DFT results

HSE gives wurtzite-type AlN containing Si at 18.8% of cation sites and charge-balancing cation vacancies at 6.25% of cation sites (stress-free, one quasi-random Al36Si9N48 cell) a clamped static relative permittivity perpendicular to the c axis of 7.90 and a static relative permittivity εr along c at constant strain of 9.76. LAK on r2SCAN geometries predicts that an O atom (bonded to 1 In, 1 Ga and 2 Zn at 1.90 to 2.12 Å) in amorphous InGaZnO4 of low density (5.53 g/cm³) (defect-free, quenched sample 7) (remark: such values missed their lab check; a learned potential made the glass) has a ¹⁷O quadrupolar coupling constant C_Q of -1.49 MHz. ωB97M-V//ωB97X-D3(BJ) predicts that dissociative electron capture by Ti(NH2)2 in the gas phase giving Ti(NH2) + NH2⁻ (remark: not checked against measurements) has a thermodynamic threshold (T = 0 K) of 3.36 eV. RPBE gives a three-coordinated Si dangling-bond site (all three neighbours O) near the interface of SiO2 on a Si(001) substrate, interface model 3 (3.6 Å into the amorphous SiO2 from interface 2, total charge 0, reaction: Si• + HF → Si-F + H) (remark: one path at one site in one model; the released atom ends up bonded, not free; not checked against measurements) a relative energy of the initial state (zero: separated neutral dangling bond and HF gas molecule) of -0.06 eV, a transition-state energy relative to the isolated neutral dangling bond and gas-phase HF of 0.86 eV and a ΔE_rxn (separated reactants → separated products) of -0.68 eV. rev-vdW-DF2 gives the reaction HI* + O* → OH* + I* on Al/Ir-terminated IrAl(110) a TS I···H distance (bond cleavage) of 1.66 angstrom, a TS H···O distance (bond formation) of 4.17 angstrom, a ν‡ (magnitude of the imaginary frequency, fixed slab) of 111 cm^-1, a q_ads(TS), net Bader charge of -1.26 e and a zero-point energy correction to the forward activation energy of -0.01 eV. RPBE gives P substituting for Co at the Σ9 (221)[1-10] symmetric tilt grain boundary in fluorite CoSi2 (one solute atom per 1.27 nm²) (remark: not checked against measurements) a Rice-Wang embrittlement energy per solute atom, signed negative for embrittlers and positive for cohesion enhancers, solute at its lowest-energy site on either fracture surface of -1.59 eV. scalar-relativistic r2SCAN gives an isolated pair of neutral Ca and Cr atoms (lowest electronic state found) a splitting between the two lowest-energy electron configurations found (R = 0.9 Å) of 0.21 eV, a splitting between the two lowest-energy electron configurations found (R = 1 Å) of 0.04 eV, a splitting between the two lowest-energy electron configurations found (R = 1.1 Å) of 0.42 eV, a splitting between the two lowest-energy electron configurations found (R = 1.2 Å) of 0.68 eV, a splitting between the two lowest-energy electron configurations found (R = 1.3 Å) of 0.75 eV and a splitting between the two lowest-energy electron configurations found (R = 1.4 Å) of 0.65 eV. r²SCAN predicts that an O atom (bonded to 3 Ga; 2.66 Å from the defect) at an O vacancy holding two H (charge 0; as two H on metals; the missing O was bonded to 3 Ga; nearest metals Ga at 1.6 Å, Ga at 2.0 Å, Ga at 2.1 Å, Ga at 3.5 Å and Ga at 3.5 Å) in non-crystalline Ga-Zn oxide of metal composition Ga:Zn = 5:1 (remark: not checked against measurements; a learned potential made the glass; with the core hole its sign may differ) has an initial-state chemical shift of the O 1s binding energy from its mean in the defect-free film of -0.09 eV and an initial-state ΔBE(O 1s) vs. the same atom without the defect of -0.11 eV. HSE06 on r2SCAN geometries gives an O atom (bonded to 1 In, 2 Ga and 1 Zn; 2.41 Å from the defect) at interstitial H (charge -1; as H on metal; nearest metals Ga at 1.7 Å, In at 2.1 Å, In at 2.4 Å, Zn at 2.8 Å and In at 3.0 Å) in amorphous 1:2:1 indium-gallium-zinc oxide (remark: such values missed their lab check; a learned potential made the glass; usually not the lowest form at this charge; includes a lasting rearrangement of the glass) a ¹⁷O quadrupolar coupling constant C_Q of -3.10 MHz. r2SCAN+rVV10 gives the ligand transfer F* + SiCl4 → Cl* + SiFCl3, which hands Cl to a top Zr atom (originally bonded to 6 F) on β-ZrF4(-111) surface (1.80 nm² cell) a new chlorine–zirconium bond length in the product of 2.33 angstrom. r²SCAN gives a Zn atom (neighbours O at 1.96, 2.01 and 2.06 Å; nearest metal Zn at 2.77 Å; 3.25 Å from the defect) with the most spin in its sphere at an O vacancy holding one H (charge 0; as H on metal; the missing O was bonded to 4 Zn; nearest metals Zn at 1.8 Å, Zn at 1.8 Å, Zn at 2.2 Å, Zn at 2.7 Å and Zn at 3.3 Å) in non-crystalline Ga-Zn oxide of metal composition Ga:Zn = 1:5 (remark: a learned potential made the glass; it may ionize in a larger cell; this form is never the stable one in HSE06) a s-like net spin within the atom's PAW radius of 0.084 electrons, an α minus β p-electron population in the atom's PAW sphere of 0.059 electrons and an atomic d spin population ρd within the PAW radius of 0.004 electrons. transition-state theory on ωB97M-V//r2SCAN+rVV10 predicts that the etch step (*O)2SiF2 + HCl(g) → (*O)SiClF2 + *OH (HCl breaking the Si-O back bond; once the site has reacted with 1 HF) on amorphous SiO2 surface bearing 4.1 OH per square nanometre (at a site where one Si atom starts bonded to F at 1.57, F at 1.58, O at 1.59, O at 1.61 Å, 1.45 nm² cell) (remark: r2SCAN+rVV10 missed its lab check on barriers; one patch of a glass that a learned potential made; one site of one small amorphous model; the surface is metastable, as it has a lower form) has a log10 of the rate per empty site in s⁻¹ for gas-phase reactant at 1 Torr crossing the barrier at 25 °C of -16.0, a log10 of the rate per empty site in s⁻¹ for gas-phase reactant at 1 Torr crossing the barrier at 250 °C of -8.2, a log10 of the rate per empty site in s⁻¹ for gas-phase reactant at 1 Torr crossing the barrier at 600 °C of -3.9, a lg(k/s⁻¹) at 25 °C, reactant already adsorbed of -12.3, a lg(k/s⁻¹) at 250 °C, reactant already adsorbed of -2.0 and a lg(k/s⁻¹) at 600 °C, reactant already adsorbed of 3.5.